1. monoclinic Ga₄InAlP₂Sb₄ in Cm, monoclinic: r2SCAN+SOC (remark: doubtful: it includes the strain energy of another functional's geometry) formation energy referenced to the P3m1 phases of InGa₂PSb₂ and AlGa₂PSb₂ 0.817 meV atom⁻¹